Crystal; Symmetry; Case; Theory; Remark; Change in relaxed cleavage energy per hafnium atom (energy of segregation from the crystal to the cleaved surface, negative means embrittlement) [eV]; Relative change in relaxed work of separation with respect to the pure crystal [%]
cubic Cu; Fm-3m; (100) cleavage through a layer of substitutional Hf on Cu sites, hafnium sheet concentration 3.92/nm², equivalent to 1 in every 4 primitive planar cells, neutral supercell, split at an interlayer distance of 1.79 Å; RPBE on rescaled r²SCAN geometries; the same calculation in r2SCAN missed its lab check; 0.25; 5.9
cubic Rh; Fm-3m; (111) cleavage through a layer of substitutional Hf on Rh sites, hafnium sheet concentration 4.0/nm², equivalent to 1 in every 4 primitive planar cells, neutral supercell, split at an interlayer distance of 2.19 Å; r²SCAN; "this method missed its lab check; r2SCAN probably overstates the clean faces' magnetism"; 0.10; 1.4